Simulation summary

* YAuIn2 in P4/mmm, No. 123, 197Au Mössbauer parameters: r²SCAN quadrupole splitting (Au) 0.33 mm/s, field gradient Vzz (Au) 3.10 ×10²¹ V/m², field gradient's asymmetry (Au) 0.00
* CrCo2Os in Cmcm, No. 63: r²SCAN field gradient Vzz (Os) 6.77 ×10²¹ V/m², field gradient's asymmetry (Os) 0.28, quadrupole coupling size (Os) 141 MHz, highest NQR line (Os) 71.3 MHz
* C3H3NO2S2 in P2_1/c, No. 14: r2SCAN+rVV10 shifted to the HSE06 gap Abbe number 8.0
* FeAl5 in Pmma, No. 51: r2SCAN with spin–orbit coupling magnetic anisotropy constant 0.061 MJ/m³, magnetic anisotropy energy 0.034 meV per magnetic atom
* HfCo2Cu in P4/mmm, No. 123: r2SCAN with spin–orbit coupling orbital moments (spins along c, Hf) -0.014 μB, orbital moments (spins along a, Hf) -0.016 μB
* Sr2Sc2Sb2S in I4/mmm, No. 139: r²SCAN Curie temperature 110 K, mean field temperature 152 K, Curie Weiss temperature 152 K, spin wave stiffness 390 meV Å², exchange stiffness 0.98 pJ/m
* orthorhombic BiTaO4, tantalum vacancy: r2SCAN with HSE06 band edges unpaired electrons (charge +3) 2
* VIrSi in P-6m2: r²SCAN field gradient Vzz (Ir) 13.3 ×10²¹ V/m², field gradient's asymmetry (Ir) 0.00
* NiCu in P6_3/mmc, No. 194, neutral nickel vacancy, at the Ni-rich extreme: r²SCAN (remark: ends as Cu on Ni's site beside a vacancy of Cu) formation energy 1.19 eV
* LaYC in C2/m, No. 12: r2SCAN+rVV10 magnetic moment 0.05 μB/atom
* Sm2O2(CN2) in P-3m1, No. 164, substitutional hafnium on the samarium site, Δμ at the growth limit of lowest defect ΔHf: r2SCAN with HSE06 band edges formation energy with Fermi level in mid gap 0.65 eV
* TiSn2O4 in P4_2/mbc, No. 135, substitutional aluminum on the titanium site, Δμ at the growth limit of lowest defect ΔHf: r2SCAN with HSE06 band edges (remark: further charges may be stable) formation energy with Fermi level in mid gap 0.51 eV
* LuNbO4 in P2/c, No. 13, niobium self-interstitial, Δμ at the growth limit of lowest defect ΔHf: r2SCAN with HSE06 band edges formation energy with Fermi level at valence band top (charge +5) -11.27 eV, formation energy with Fermi level at valence band top (charge +4) -9.45 eV, formation energy with Fermi level at valence band top (charge +3) -6.94 eV, formation energy with Fermi level at valence band top (charge +2) -3.79 eV, formation energy with Fermi level at valence band top (charge +1) -0.60 eV, formation energy with Fermi level at valence band top (charge 0) 3.23 eV
* Cr2IrN in R3m, No. 160: r2SCAN with spin–orbit coupling orbital moments (spins along [1 0.50 0.07], Ir) 0.002 μB, orbital moments (spins along b, Ir) 0.025 μB
* TaNb14Au in P4/mmm, No. 123, 197Au Mössbauer parameters: r²SCAN quadrupole splitting (Au) -0.04 mm/s, field gradient Vzz (Au) -0.38 ×10²¹ V/m², field gradient's asymmetry (Au) 0.00
* ZrAsO4 in Cm, No. 8: r²SCAN rms displacement at 298 K (Zr, a) 0.070 Å, rms displacement at 298 K (Zr, b) 0.065 Å, rms displacement at 298 K (Zr, c) 0.078 Å, rms displacement at 298 K (As, a) 0.076 Å, rms displacement at 298 K (As, b) 0.074 Å, rms displacement at 298 K (As, c) 0.070 Å
* Y4RhSe2 in Cmcm, No. 63: r2SCAN+rVV10 field gradient Vzz (Rh) -13.1 ×10²¹ V/m², field gradient's asymmetry (Rh) 0.66, field gradient Vzz (Se) -1.51 ×10²¹ V/m², field gradient's asymmetry (Se) 0.90
* CaBiSe2F in P4/nmm: r2SCAN shifted to the HSE06 gap with spin–orbit coupling onset of direct absorption at 10 per μm 1.15 eV
* Ca3Pt2Zn4 in C2/m, No. 12: r²SCAN field gradient Vzz (Pt) -16.8 ×10²¹ V/m², field gradient's asymmetry (Pt) 0.40
* Y2CoSb in P2_1/m, No. 11: r²SCAN mean spins by Hirshfeld partitioning (Co) 1.43 μB
* La6IrAg5 in Cmmm, No. 65, 193Ir Mössbauer parameters: r²SCAN quadrupole splitting (Ir) -0.93 mm/s, field gradient Vzz (Ir) -5.38 ×10²¹ V/m², field gradient's asymmetry (Ir) 0.88
* CoIr in Pnma: r2SCAN with spin–orbit coupling orbital moments (spins along b, Co) 0.092 μB, orbital moments (spins along b, Ir) 0.008 μB, orbital moments (spins along a, Co) 0.080 μB, orbital moments (spins along a, Ir) 0.005 μB
* non-crystalline Fe87B13: r²SCAN (remark: a learned potential made the glass) Young's modulus 147.380 GPa
* CaAuGa3 in Cmcm, No. 63: r²SCAN quadrupole coupling size (Au) 182 MHz, highest NQR line (Au) 92.8 MHz
* non-crystalline Co79Hf15Mo6: r²SCAN (remark: a learned potential made the glass; the density missed its lab check) mean coordination by solid-angle shells 12.525, mean bond length by solid-angle shells 2.62 Å
* La2NiAuZn in P21/m, 197Au Mössbauer spectrum: r²SCAN quadrupole splitting (Au) 2.35 mm/s, field gradient Vzz (Au) 21.7 ×10²¹ V/m², field gradient's asymmetry (Au) 0.37
* amorphous Sb24As17Se51Te8: r²SCAN (remark: a learned potential made the glass) static dielectric constant 19.190
* CaMg3GeN4 in Cm, Ca on Mg's site, site 2a at 0.79 0 0.15, in equilibrium with the phases into which the crystal would decompose: r2SCAN with HSE06 band edges formation energy with Fermi level at valence band top (charge 0) 0.67 eV
* Co4IrGa5 in P4/mmm, No. 123: r²SCAN field gradient Vzz (Ir) 3.77 ×10²¹ V/m², field gradient's asymmetry (Ir) 0.00, quadrupole coupling size (Ir) 74.3 MHz, highest NQR line (Ir) 37.2 MHz
* BiNbO4 in P-1: r²SCAN electron polaron mass 3.0 m_e
* SiO2(10-10) [P3_221] on top of TaVO5(100) [Pnma]: r2SCAN+rVV10 with HSE06 band edges valence offset (film less substrate) -0.82 eV, conduction offset (film less substrate) 3.55 eV
* La2Zr3Si4 in P21/c: r²SCAN elastic constant (C46) -0.8 GPa